DFT results

* CH3CH2O(ads) on Ru(0001) at a preadsorbed DMBD coverage of 1.3 nm⁻², 1.59 nm² cell, dmbd: 2,3-dimethylbutadiene: RPBE//rev-vdW-DF2 (remark: the same calculation in rev-vdW-DF2 missed its lab check on clean surfaces; the clean surface's cell may differ in width) change in adsorption energy from the clean surface (positive if weaker) 0.20 eV
* clean AlN(10-10) with adsorbed MoCl5, coverage 1.08 per nm², reacted: split into MoCl4 (on Al and N) and Cl (on Al), 1 Mo-Cl bond opened: HSE06-D3//r2SCAN+rVV10 (remark: not checked against measurements; other products may be lower) reactive adsorption energy from the gas (negative if exothermic) -7.22 eV